Calculated properties

crystal & system & functional & remark & mean QTAIM charge of the cations in cation plane 1 from the surface (top and bottom averaged) [e] & mean QTAIM charge of the cations in cation plane 2 from the surface (top and bottom averaged) [e] & mean QTAIM charge of the cations in cation plane 3 from the surface (top and bottom averaged) [e] & mean QTAIM charge of the cations in cation plane 4 from the surface (top and bottom averaged) [e] \\
\hline
a free-standing (-101) film of 8 cation layers cut from monoclinic (P21/c) Hf0.5Zr0.5O2 & Hf and Zr in alternate planes, with 3 × (O replaced by 2 F) on each face per 35 Å² cell & r²SCAN+rVV10 & not checked against measurements & 2.74 & 2.70 & 2.67 & 2.66 \\
unsupported (112) nanosheet comprising 8 cationic layers of t-ZrO2 (P42/nmc) & top and bottom surfaces each with 1 additional O bonded as peroxide per 37 Å² in-plane cell, indices in the 3.6 × 3.6 × 5.2 Å basis & r²SCAN+rVV10 & not checked against measurements & 2.62 & 2.66 & 2.70 & 2.68 \\